Computed values

formula	space group	method	volume per atom [Å³ per atom]
monoclinic Cu2CdSiS2Se2	No. 5	HSE06	21.0